Simulation summary

crystal & system & functional & remark & result \\
\hline
a 4-layer stack of WSe2 in AbA BcB CaC BcB stacking & sites lettered from the bottom, anions in capitals & r²SCAN+rVV10 & not checked against measurements & mean electrostatic potential at layer 2's atoms minus layer 1's (from the bottom) -39.9 mV; electron transfer upward from layer 1 to layer 2 1.33 ×10¹² cm⁻²; mean electrostatic potential at layer 3's atoms minus layer 2's (from the bottom) -47.0 mV; electron transfer upward from layer 2 to layer 3 1.44 ×10¹² cm⁻²; mean electrostatic potential at layer 4's atoms minus layer 3's (from the bottom) 38.7 mV; electron transfer upward from layer 3 to layer 4 -1.35 ×10¹² cm⁻² \\
a 5-layer stack of MoS2 in AbA CaC BcB AbA BaB stacking & sites lettered from the bottom, anions in capitals & DFT (LDA) & not checked against measurements & mean electrostatic potential at layer 2's atoms minus layer 1's (from the bottom) 96.1 mV; mean electrostatic potential at layer 3's atoms minus layer 2's (from the bottom) 82.8 mV; mean electrostatic potential at layer 4's atoms minus layer 3's (from the bottom) 80.6 mV; mean electrostatic potential at layer 5's atoms minus layer 4's (from the bottom) -13.6 mV \\
5-layer stack of BN in Ab Ba Ac Ba Ab stacking & stacking listed bottom to top, anions in uppercase & optB86b-vdW & not checked against measurements & mean electrostatic potential at layer 2's atoms minus layer 1's (from the bottom) 26.1 mV; mean electrostatic potential at layer 3's atoms minus layer 2's (from the bottom) 137.6 mV; mean electrostatic potential at layer 4's atoms minus layer 3's (from the bottom) -137.6 mV; mean electrostatic potential at layer 5's atoms minus layer 4's (from the bottom) -26.1 mV \\
5-layer stack of WS2 in AbA BaB CbC BaB AbA stacking & stacking listed bottom to top, anions in uppercase & HSE06 on r²SCAN+rVV10 geometries & not checked against measurements & mean electrostatic potential at layer 2's atoms minus layer 1's (from the bottom) 6.7 mV; mean electrostatic potential at layer 3's atoms minus layer 2's (from the bottom) 49.7 mV; mean electrostatic potential at layer 4's atoms minus layer 3's (from the bottom) -49.7 mV; mean electrostatic potential at layer 5's atoms minus layer 4's (from the bottom) -6.8 mV \\
a 3-layer stack of H-MoTe2 in AbA CaC AbA stacking & sites lettered from the bottom, anions in capitals & r²SCAN+rVV10 & not checked against measurements & mean electrostatic potential at layer 2's atoms minus layer 1's (from the bottom) 55.0 mV; electron transfer upward from layer 1 to layer 2 -1.65 ×10¹² cm⁻²; mean electrostatic potential at layer 3's atoms minus layer 2's (from the bottom) -55.0 mV; electron transfer upward from layer 2 to layer 3 1.65 ×10¹² cm⁻² \\
6L-MoSe$_2$ in the AbA-BcB-AbA-BcB-AbA-BcB configuration & stacking listed bottom to top, anions in uppercase & DFT (LDA) & not checked against measurements & mean electrostatic potential at layer 2's atoms minus layer 1's (from the bottom) -50.3 mV; mean electrostatic potential at layer 3's atoms minus layer 2's (from the bottom) 61.4 mV; mean electrostatic potential at layer 4's atoms minus layer 3's (from the bottom) -61.7 mV; mean electrostatic potential at layer 5's atoms minus layer 4's (from the bottom) 62.0 mV; mean electrostatic potential at layer 6's atoms minus layer 5's (from the bottom) -78.6 mV \\